Simulation summary

Si0.5Ge0.5(100), with OH on each dimer's Si and H on its Ge, on alternate sides of the row, surface Ge atom (bonded to Si and 3 Ge; 2.7 Å below the surface's top heavy atom; one of 3 alike) by HSE06 ΔSCF on r²SCAN+rVV10 geometries (remark: one random arrangement of the alloy; a 3p hole stands in for the 3d one) -> core-level Ge 3d5/2 binding energy (from the vacuum level, calibrated to one measured line) 33.38 eV, core-level Ge 3d5/2 binding-energy shift (relative to the substrate's own line) -0.04 eV
clean (100) surface of germanium with p(2×2) ordering of buckled dimers, surface Ge atom (bonded to 3 Ge, and to N of the adsorbate; 0.5 Å below the adsorbate-free surface's top heavy atom; one of 2 alike) beside the adsorbed product of the step Hf(NMe2)4 → Hf(NMe2)3* + NMe2*, coverage 0.78 per nm² by PBEsol ΔSCF on r²SCAN+rVV10 geometries (remark: its lab check passed, but had no case like this; a 3p hole stands in for the 3d one; the product may have lower forms) -> core-level Ge 3d5/2 binding energy (from the vacuum level of the adsorbate-free surface, calibrated to one measured line) 33.88 eV, core-level Ge 3d5/2 binding-energy shift (relative to the substrate's own line) 0.06 eV